When Cd-substituted γ-InSe (R3m, 3.12% Cd on the In site, 5.3×10²⁰ cm⁻³) (bulk, supercell with neutral dopants, site next to 3 Se and 1 In in the lower (−z) half-layer, fixed undoped r2SCAN+rVV10 lattice, Wyckoff site symmetry 3m, spin-orbit coupling omitted) is calculated with HSE06 on r2SCAN+rVV10 geometries (remark: not checked against measurements; another form is close in energy, and other methods may prefer it), the shift of the valence band edge on doping (aligned at the host's cores) is 0.128 eV, the spectral weight kept by the valence band edge is 95 %, the share of the valence band edge on Cd is 2.1 %, the shift of the conduction band edge on doping (aligned at the host's cores) is 0.058 eV, the spectral weight kept by the conduction band edge is 99 % and the share of the conduction band edge on Cd is 0.7 %. When anatase TiO2 (I41/amd) doped with F on 3.12% of the O sites (1.8×10²¹ cm⁻³) (neutral dopants arranged periodically, fixed undoped r2SCAN cell, without spin-orbit interaction) is calculated with HSE06 on r2SCAN geometries (remark: not checked against measurements), the shift of the valence band edge on doping (aligned at the host's cores) is -0.103 eV, the spectral weight kept by the valence band edge is 95 %, the share of the valence band edge on F is 0.1 %, the shift of the conduction band edge on doping (aligned at the host's cores) is -0.108 eV, the spectral weight kept by the conduction band edge is 98 % and the share of the conduction band edge on F is 0.0 %. When O-doped GaSb (F-43m, 6.25% of Sb sites substituted, 1.1×10²¹ cm⁻³) (periodic neutral dopants, r2SCAN+rVV10 lattice of the undoped material, dopant site symmetry 3m, SOC not included) is calculated with TASK on r2SCAN geometries (remark: not checked against measurements; another form is close in energy, and other methods may prefer it; its carriers are neither clearly free nor bound), the shift of the valence band edge on doping (aligned at the host's cores) is -0.219 eV, the spectral weight kept by the valence band edge is 75 % and the share of the valence band edge on O is 1.6 %. When F-43m SiGe containing 3.7×10²⁰ cm⁻³ of Tl_Si defects (1.56% of Si sites) (chemically ordered alloy, periodic neutral impurities, r2SCAN lattice of the undoped host, spin-orbit coupling neglected) is calculated with LAK on r2SCAN geometries (remark: not checked against measurements), the shift of the valence band edge on doping (aligned at the host's cores) is 0.181 eV, the spectral weight kept by the valence band edge is 74 %, the share of the valence band edge on Tl is 7.5 %, the shift of the conduction band edge on doping (aligned at the host's cores) is 0.025 eV, the spectral weight kept by the conduction band edge is 98 % and the share of the conduction band edge on Tl is 0.5 %. We ran TASK on r2SCAN+rVV10 geometries on 2H-stacked MoS2 (P63/mmc) in which fluorine substitutes for 2.08% of the sulfur atoms (impurity density 7.7×10²⁰ cm⁻³) (bulk van der Waals crystal, ordered neutral dopants, lattice fixed at undoped-host r2SCAN+rVV10 values, m (Cs) site, without spin-orbit coupling) (remark: not checked against measurements; another form is close in energy, and other methods may prefer it) and found that its shift of the valence band edge on doping (aligned at the host's cores) is -0.014 eV, its spectral weight kept by the valence band edge is 97 %, its share of the valence band edge on F is 0.2 %, its spin splitting of the valence band edge (minority minus majority) is 0.021 eV, its shift of the conduction band edge on doping (aligned at the host's cores) is 0.006 eV and its spectral weight kept by the conduction band edge is 82 %. We ran r2SCAN on r2SCAN+rVV10 geometries on 2H-stacked MoS2 (P63/mmc) in which vanadium substitutes for 3.12% of the molybdenum atoms (impurity density 5.8×10²⁰ cm⁻³) (layered crystal in bulk form, neutral dopant superlattice, r2SCAN+rVV10 cell parameters of the undoped host, SOC excluded) (remark: not checked against measurements) and found that its shift of the valence band edge on doping (aligned at the host's cores) is 0.069 eV, its spectral weight kept by the valence band edge is 97 %, its share of the valence band edge on V is 4.9 %, its shift of the conduction band edge on doping (aligned at the host's cores) is 0.031 eV, its spectral weight kept by the conduction band edge is 98 % and its share of the conduction band edge on V is 1.3 %. When 2H-stacked WSe2 (P63/mmc) in which osmium substitutes for 4.17% of the tungsten atoms (impurity density 6.7×10²⁰ cm⁻³) (bulk layered crystal, periodic neutral dopants, undoped r2SCAN+rVV10 lattice, site symmetry mm2, no SOC) is calculated with LAK on r2SCAN+rVV10 geometries (remark: not checked against measurements), the shift of the valence band edge on doping (aligned at the host's cores) is -0.094 eV, the spectral weight kept by the valence band edge is 85 %, the share of the valence band edge on Os is 4.7 %, the shift of the conduction band edge on doping (aligned at the host's cores) is -0.061 eV, the spectral weight kept by the conduction band edge is 84 % and the share of the conduction band edge on Os is 7.6 %. We ran LAK on r2SCAN geometries on rutile GeO2 (P42/mnm) with Hf/(Hf+Ge) = 2.08% (7.5×10²⁰ cm⁻³) (neutral dopants arranged periodically, fixed undoped r2SCAN cell, without spin-orbit interaction) (remark: not checked against measurements) and found that its shift of the valence band edge on doping (aligned at the host's cores) is -0.006 eV, its spectral weight kept by the valence band edge is 99 %, its share of the valence band edge on Hf is 0.0 %, its shift of the conduction band edge on doping (aligned at the host's cores) is 0.104 eV, its spectral weight kept by the conduction band edge is 97 % and its share of the conduction band edge on Hf is 0.3 %. When β-Ga2O3 (space group C2/m) doped with 1.6×10²¹ cm⁻³ As (4.17% substitution on the Ga sublattice) (neutral dopant in a periodic supercell, site coordinated by 6 O, undoped r2SCAN lattice parameters, Cs site symmetry, without SOC) is calculated with HSE06 on r2SCAN geometries (remark: not checked against measurements; another form is close in energy, and other methods may prefer it), the shift of the valence band edge on doping (aligned at the host's cores) is -0.037 eV, the spectral weight kept by the valence band edge is 94 % and the share of the valence band edge on As is 0.0 %. We ran DFT-r2SCAN on F-43m ZnSe containing 6.9×10²⁰ cm⁻³ of N_Se defects (3.12% of Se sites) (neutral dopants arranged periodically, fixed undoped r2SCAN cell, without spin-orbit interaction) (remark: not checked against measurements) and found that its shift of the valence band edge on doping (aligned at the host's cores) is 0.021 eV, its spectral weight kept by the valence band edge is 96 %, its share of the valence band edge on N is 2.8 %, its shift of the conduction band edge on doping (aligned at the host's cores) is -0.120 eV, its spectral weight kept by the conduction band edge is 94 % and its share of the conduction band edge on N is 2.6 %. When InGaZnO4 (R3m) containing 1.4×10²¹ cm⁻³ of Sc_In defects (11.1% of In sites) (gallium and zinc occupying different crystal layers, neutral dopant superlattice, r2SCAN cell parameters of the undoped host, SOC excluded) is calculated with LAK on r2SCAN geometries (remark: not checked against measurements), the shift of the valence band edge on doping (aligned at the host's cores) is 0.001 eV, the spectral weight kept by the valence band edge is 99 %, the share of the valence band edge on Sc is 0.1 %, the shift of the conduction band edge on doping (aligned at the host's cores) is 0.123 eV, the spectral weight kept by the conduction band edge is 98 % and the share of the conduction band edge on Sc is 0.9 %. We ran HSE06 on r2SCAN geometries on Zn2SnO4 (P4122) with 3.12% of the O sites occupied by F (1.5×10²¹ cm⁻³) (neutral dopants in a periodic cell, adjacent to 3 Zn and 1 Sn, pure-host r2SCAN lattice, point group 1 at the site, spin-orbit coupling excluded) (remark: not checked against measurements; another form is close in energy, and other methods may prefer it) and found that its shift of the valence band edge on doping (aligned at the host's cores) is -0.045 eV, its spectral weight kept by the valence band edge is 92 %, its share of the valence band edge on F is 0.0 %, its shift of the conduction band edge on doping (aligned at the host's cores) is -0.262 eV, its spectral weight kept by the conduction band edge is 99 % and its share of the conduction band edge on F is 0.8 %. We ran LAK on r2SCAN geometries on rutile GeO2:W (P42/mnm) with W_Ge on 4.17% of Ge sites, 1.5×10²¹ cm⁻³ (neutral dopant superlattice, lattice fixed at the undoped r2SCAN value, D2h site, without SOC) (remark: not checked against measurements; another form is close in energy, and other methods may prefer it) and found that its shift of the valence band edge on doping (aligned at the host's cores) is -0.021 eV, its spectral weight kept by the valence band edge is 99 %, its share of the valence band edge on W is 0.1 %, its spin splitting of the valence band edge (minority minus majority) is 0.011 eV, its shift of the conduction band edge on doping (aligned at the host's cores) is 0.180 eV and its spectral weight kept by the conduction band edge is 95 %. We ran TASK on r2SCAN geometries on InAlP2 (P-4m2) with Si on 1.56% of the P sites (3.4×10²⁰ cm⁻³) (ordered alloy, periodic array of neutral dopants, at the undoped r2SCAN lattice, no spin-orbit coupling) (remark: not checked against measurements) and found that its shift of the valence band edge on doping (aligned at the host's cores) is 0.044 eV, its spectral weight kept by the valence band edge is 78 %, its share of the valence band edge on Si is 4.9 %, its spin splitting of the valence band edge (minority minus majority) is -0.069 eV, its shift of the conduction band edge on doping (aligned at the host's cores) is 0.007 eV and its spectral weight kept by the conduction band edge is 100 %. When AlN:Sn (P63mc, [Sn] = 3.0×10²¹ cm⁻³, 6.25% of Al sites) (neutral dopants arranged periodically, fixed undoped r2SCAN cell, without spin-orbit interaction) is calculated with LAK on r2SCAN geometries (remark: not checked against measurements), the shift of the valence band edge on doping (aligned at the host's cores) is -0.020 eV, the spectral weight kept by the valence band edge is 88 %, the share of the valence band edge on Sn is 2.1 % and the spin splitting of the valence band edge (minority minus majority) is 0.065 eV. We ran HSE06 on r2SCAN geometries on MgZnO2 (Pmc21) with W on 6.25% of the Zn sites (1.3×10²¹ cm⁻³) (ordered alloy, periodic array of neutral dopants, at the undoped r2SCAN lattice, site symmetry 1, no spin-orbit coupling) (remark: not checked against measurements; another form is close in energy, and other methods may prefer it) and found that its shift of the valence band edge on doping (aligned at the host's cores) is -0.066 eV, its spectral weight kept by the valence band edge is 83 %, its share of the valence band edge on W is 0.1 % and its spin splitting of the valence band edge (minority minus majority) is 0.004 eV.